Q: What does r2SCAN+D3(BJ) give for CuC5N3H4S [P2_1] (at 4 GPa)?
A: The lattice constant a is 3.483 Å, the lattice constant b is 10.23 Å, the lattice constant c is 7.824 Å, the density is 2.458 g/cm³, the mean distance to the nearest neighbour is 1.224 Å and the shortest distance from S to its first shell of neighbours is 1.625 Å.

Task: estimate the PBEsol result for In3AlN3Sb [Pm].
Answer: mean distance from the Sb site to its 4 nearest neighbours 2.887 Å

Task: estimate the PBEsol result for Hf4N3 [I4/mmm].
Answer: volume 13.0 Å³ per atom

Q: What does GW (G0W0@PBE) give for cubic perovskite O3PbTi?
A: The calculated smallest direct gap is 2.840 eV.

As measured, unstrained HfO2 (phase not stated) has a band gap of 5.55 eV.
Task: estimate the GW (G0W0@PBEsol) result for anatase HfO2 [I4_1/amd] ((001) biaxial strain, ε = -0.5%).
Answer: calculated band gap 6.52 eV

Task: estimate the PW91 result for F6KNaZn2 [Fm-3m] ([001] axis strained uniaxially by -1.5%).
Answer: mean electron effective mass 0.46 electron masses

Q: What does r2SCAN give for ClLiO3 [Pnma]?
A: The mean electron effective mass is 2.33 electron masses.

Task: estimate the r2SCAN result for MoNb3Se8 [Pmm2] ((010) biaxial strain, ε = +1.5%) (remark: doubtful: it includes the strain energy of another functional's geometry).
Answer: energy relative to the unstrained cell -2.754 meV/atom

Task: estimate the PBEsol result for Pb3Sn2Te6Zn [P4mm].
Answer: volume 31.1 Å³ per atom

Task: estimate the CHGNet 0.3.0 (machine-learned potential) result for O4SiSn [Cmmm] ([100] axis strained uniaxially by -1.6%).
Answer: energy relative to the unstrained cell 2.898 meV/atom and uniaxial stress, positive in tension -5.436 GPa

Task: estimate the RPBE result for a sheet of Re2VS4Se2.
Answer: formation energy -0.52 eV per atom

Q: What does PET-OMAD-S (machine-learned potential) give for ScAuGe [P63mc] (+3% biaxial strain in the (11-20) plane, other dimensions held)?
A: The energy relative to the unstrained cell is 21.60 meV/atom and the mean in-plane stress, positive in tension is 5.895 GPa.

Task: estimate the MS2 result for Cs2Ge2Pt [P-3m1] (remark: doubtful).
Answer: hole mass (harmonic mean over directions) 0.291 m_e

Task: estimate the revTPSS result for TlBi [R-3m] (remark: doubtful).
Answer: energy relative to the CsCl type structure -44.94 meV/atom

Q: What does r2SCAN give for CGe3Si6Sn2 [Cm] ((001) biaxial strain, ε = -0.75%)?
A: The longest distance from Ge to its first shell of neighbours is 2.419 Å and the strain normal to the (001) plane is 0.380 %.

Q: What does LDA give for CaZn2 [Imma] (at 2 GPa)?
A: The volume is 18.4 Å³ per atom.

Q: What does PBE give for CuHfN2 [P3m1] (remark: without LO-TO splitting)?
A: The highest zone-center phonon frequency is 627 cm⁻¹.

Task: estimate the PBEsol result for AsGaP2Sb2 [Imm2].
Answer: formation energy 0.03 eV per atom

Q: What does PBE give for cubic perovskite F3RbZn ((111) biaxial strain, ε = +1.5%)?
A: The calculated band gap is 3.64 eV.

Task: estimate the PBEsol result for Fe3Mo3Sn2 [R-3m].
Answer: net magnetic moment 0.65 μB per atom

Task: estimate the r2SCAN result for CaHgOS [P6_3mc].
Answer: lattice constant a 3.852 Å, lattice constant c 12.37 Å, density 6.035 g/cm³, mean distance to the nearest neighbour 2.306 Å, shortest distance from S to its first shell of neighbours 2.594 Å and longest distance from S to its first shell of neighbours 2.594 Å

Task: estimate the PBE result for Au3CuSn4 [P-3m1] ((0001) biaxial strain, ε = -2%).
Answer: lattice constant a 4.272 Å, lattice constant c 11.17 Å, density 10.63 g/cm³, mean distance to the nearest neighbour 2.758 Å, shortest distance from Sn to its first shell of neighbours 2.751 Å and longest distance from Sn to its first shell of neighbours 2.874 Å

Task: estimate the rigid-ion Morse (force field) result for Ba3O9SnTi2 [P4/mmm].
Answer: volume 13.2 Å³ per atom

Q: What does PBEsol give for KO4TiY [P4/nmm]?
A: The density is 4.310 g/cm³, the mean distance to the nearest neighbour is 2.050 Å, the lattice constant a is 3.773 Å, the lattice constant c is 12.98 Å and the mean distance from the Y site to its 9 nearest neighbours is 2.501 Å.